Computed values

post-reactive complex in the gas-phase abstraction reaction of WOF4 with SiCl3 to give WOF3 and SiCl3F, doublet state by r2SCAN-D4//ωB97X-D3(BJ) (remark: not checked against measurements; strong spin-orbit coupling is left out) → ΔH(298 K) relative to separated reactants -95.7 kJ/mol
product complex of the gas-phase protolysis Pt(MeCp)(CH3)3 + CH3C(O)OH → Pt(CH3C(O)O)(CH3)3 + MeCpH, singlet; MeCpH: 1-methylcyclopentadiene by ωB97M-V//ωB97X-D3(BJ) (remark: not checked against measurements) → ΔH(298 K) relative to separated reactants -31.3 kJ/mol
post-reactive complex in the gas-phase abstraction reaction of Ti(CH3)Cl3 with CH3 to give Ti(CH3)Cl2 and CH3Cl, doublet state by PW6B95-D3(BJ)//ωB97X-D3(BJ) (remark: not checked against measurements) → ΔH(298 K) relative to separated reactants -4.2 kJ/mol
pre-reactive complex for the protonolysis reaction AlH(CH3O)(CH3) + CH3OH → AlH(CH3O)2 + CH4 in the gas phase, multiplicity: singlet by PBE0-D3(BJ)//ωB97X-D3(BJ) (remark: not checked against measurements) → ΔH(298 K) relative to separated reactants -82.8 kJ/mol
reactant complex of the gas-phase reaction CoCp(CO) + Si(OH)3(Si(OH)3) → Co(Si(OH)3)2Cp(CO), triplet; second reactant: a molecular model of an oxygen vacancy, which is an Si-Si bond; surface modeled: silica by PW6B95-D3(BJ)//ωB97X-D3(BJ) (remark: not checked against measurements) → ΔH(298 K) relative to separated reactants -48.2 kJ/mol
reactant complex (RC) for TiI4 + CH3C(O)OH → Ti(CH3C(O)O)I3 + HI (protolysis, gas phase), multiplicity: singlet by ωB97M-V//ωB97X-D3(BJ) (remark: not checked against measurements) → ΔH(298 K) relative to separated reactants -44.5 kJ/mol
the reactant complex of the gas-phase protolysis Sc(MeCp)3 + N2H4 → Sc(NH2NH)(MeCp)2 + MeCpH, singlet; MeCpH: 1-methylcyclopentadiene by PBE0-D3(BJ)//ωB97X-D3(BJ) (remark: not checked against measurements) → ΔH(298 K) relative to separated reactants -64.2 kJ/mol
gas-phase In(CH3)F2···Al(CH3)3 adduct formed prior to ligand exchange to In(CH3)2F and Al(CH3)2F, multiplicity: singlet by r2SCAN-D4//ωB97X-D3(BJ) (remark: not checked against measurements) → ΔH(298 K) relative to separated reactants -34.8 kJ/mol
pre-reactive complex for the protonolysis reaction RhCl(CO)2 + PH3 → Rh(PH2)(CO)2 + HCl in the gas phase, multiplicity: singlet by ωB97M-V//ωB97X-D3(BJ) (remark: not checked against measurements) → ΔH(298 K) relative to separated reactants -142.7 kJ/mol
product complex of the gas-phase protolysis Rh(MeCp)(chd) + CH3CH2OH → Rh(CH3CH2O)(chd) + MeCpH, singlet; MeCpH: 1-methylcyclopentadiene, chd: 1,3-cyclohexadiene by ωB97M-V//ωB97X-D3(BJ) (remark: not checked against measurements) → ΔH(298 K) relative to separated reactants 90.5 kJ/mol
intermediate minimum on the potential energy surface for the gas-phase ligand exchange TaHBr4 + BH3 → TaH2Br3 + BH2Br, spin multiplicity 1, containing both the breaking and the forming bonds by PBE0-D3(BJ)//ωB97X-D3(BJ) (remark: not checked against measurements) → ΔH(298 K) relative to separated reactants -89.3 kJ/mol
product complex (PC) for the ligand exchange WF6(g) + In(CH3)3(g) → W(CH3)F5(g) + In(CH3)2F(g), multiplicity: singlet by r2SCAN-D4//ωB97X-D3(BJ) (remark: not checked against measurements) → ΔH(298 K) relative to separated reactants -82.1 kJ/mol
gas-phase product complex Sc(N(CH3)2)2(NH2NH)·HN(CH3)2 from the protonolysis Sc(N(CH3)2)3 + N2H4, multiplicity: singlet by PW6B95-D3(BJ)//ωB97X-D3(BJ) (remark: not checked against measurements) → ΔH(298 K) relative to separated reactants -154.9 kJ/mol
product complex of the gas-phase silylation Ta((CH3)3CN)(N(CH3)2)3 + SiH2Cl2 → Ta((CH3)3CN)(N(CH3)2)2(SiHCl2) + HN(CH3)2, multiplicity: singlet by PW6B95-D3(BJ)//ωB97X-D3(BJ) (remark: not checked against measurements) → ΔH(298 K) relative to separated reactants -31.6 kJ/mol
the reactant complex of the gas-phase protolysis MoCp2Cl2 + CH3OH → Mo(CH3O)CpCl2 + CpH, singlet by r2SCAN-D4//ωB97X-D3(BJ) (remark: not checked against measurements) → ΔH(298 K) relative to separated reactants -40.3 kJ/mol
the product complex of the gas-phase abstraction Ir(MeCp)(chd) + O → Ir(cyclo[CH2CHCHCHCHCH])(MeCp) + OH, triplet; chd: 1,3-cyclohexadiene by ωB97M-V//ωB97X-D3(BJ) (remark: not checked against measurements) → ΔH(298 K) relative to separated reactants -230.8 kJ/mol
intermediate of the gas-phase reaction Ru(C2H5)Cp(CO)2 + Si(NH2)4 → Ru(C2H5)(NH2)(CO)2 + Si(NH2)3(cyclo[CHCHCHCHCH]), singlet, with both the old and the new bonds; second reactant: a molecular model of an amino group; surface modeled: silicon nitride by PW6B95-D3(BJ)//ωB97X-D3(BJ) (remark: not checked against measurements) → ΔH(298 K) relative to separated reactants 88.5 kJ/mol
product complex of the gas-phase reaction Hf(MeCp)2(CH3)2 + SiH(NH2)3 → HfH(MeCp)2(CH3) + Si(CH3)(NH2)3, singlet; second reactant: a molecular model of a hydride on nitride; surface modeled: silicon nitride by r2SCAN-D4//ωB97X-D3(BJ) (remark: not checked against measurements) → ΔH(298 K) relative to separated reactants -50.9 kJ/mol
gas-phase RuH2Cl2···SiH4 adduct formed prior to ligand exchange to RuH3Cl and SiH3Cl, multiplicity = 3 by PW6B95-D3(BJ)//ωB97X-D3(BJ) (remark: not checked against measurements) → ΔH(298 K) relative to separated reactants -24.8 kJ/mol
intermediate of the gas-phase ligand exchange Rh(hfac)(CO)2 + AlH(CH3)2 → RhH(CO)2 + Al(hfac)(CH3)2, singlet, with both the old and the new bonds; hfac: hexafluoroacetylacetonate by r2SCAN-D4//ωB97X-D3(BJ) (remark: not checked against measurements) → ΔH(298 K) relative to separated reactants -137.2 kJ/mol
intermediate of the gas-phase ligand exchange In(CH3)3 + Al(N(CH3)2)3 → In(N(CH3)2)(CH3)2 + Al(N(CH3)2)2(CH3), spin multiplicity 1, containing both the breaking and the forming bonds by PW6B95-D3(BJ)//ωB97X-D3(BJ) (remark: not checked against measurements) → ΔH(298 K) relative to separated reactants -98.9 kJ/mol
the reactant complex of the gas-phase abstraction Co(EtCp)2 + OH → Co(cyclo[C(CHCH3)CHCHCHCH])(EtCp) + H2O, triplet by r2SCAN-D4//ωB97X-D3(BJ) (remark: not checked against measurements) → ΔH(298 K) relative to separated reactants -139.3 kJ/mol
the reactant complex of the gas-phase abstraction Mo((CH3)3CN)2Cl2 + H → Mo(CH3C(CH2)(CH3)N)((CH3)3CN)Cl2 + H2, doublet by PW6B95-D3(BJ)//ωB97X-D3(BJ) (remark: not checked against measurements) → ΔH(298 K) relative to separated reactants -1.9 kJ/mol
the product complex of the gas-phase protolysis Cu(hfac)(cod) + HCl → Cu(cod)Cl + Hhfac, singlet; Hhfac: hexafluoroacetylacetone (enol), cod: 1,5-cyclooctadiene, hfac: hexafluoroacetylacetonate by r2SCAN-D4//ωB97X-D3(BJ) (remark: not checked against measurements) → ΔH(298 K) relative to separated reactants -23.9 kJ/mol